Mg2GeO4 (space group Pnma) | r²SCAN | mean Bader basin volume (Mg): 4.7 Å³ | mean Bader basin volume (Ge): 7.8 Å³ | mean Bader basin volume (O): 14.7 Å³
Hf₄Fe₃Cu (space group P4/mmm) | r²SCAN | mean Bader basin volume (Hf): 14.3 Å³ | mean Bader basin volume (Fe): 17.3 Å³ | mean Bader basin volume (Cu): 17.8 Å³
K₃Y₂HfS₆ (space group C2/m) | r²SCAN | mean Bader basin volume (K): 20.5 Å³ | mean Bader basin volume (Y): 14.8 Å³ | mean Bader basin volume (Hf): 13.2 Å³ | mean Bader basin volume (S): 31.6 Å³
C₁₁H₁₂OS₂ (space group P1̄) | r²SCAN+rVV10 | mean Bader basin volume (C): 10.4 Å³ | mean Bader basin volume (H): 6.1 Å³ | mean Bader basin volume (O): 16.5 Å³ | mean Bader basin volume (S): 27.7 Å³
V₂NiPd₃ (space group Pmm2) | r²SCAN | mean Bader basin volume (V): 10.2 Å³ | mean Bader basin volume (Ni): 12.5 Å³ | mean Bader basin volume (Pd): 16.3 Å³
Bi₂Sn₃S₆ (space group C2/m) | r²SCAN+rVV10 | mean Bader basin volume (Bi): 22.2 Å³ | mean Bader basin volume (Sn): 23.3 Å³ | mean Bader basin volume (S): 27.6 Å³
Au₆ZnGe₂ (space group C2/m) | r²SCAN | mean Bader basin volume (Au): 20.0 Å³ | mean Bader basin volume (Zn): 11.9 Å³ | mean Bader basin volume (Ge): 15.6 Å³
GdCl4 (space group C2/m) | r²SCAN+rVV10 | mean Bader basin volume (Gd): 16.8 Å³ | mean Bader basin volume (Cl): 32.0 Å³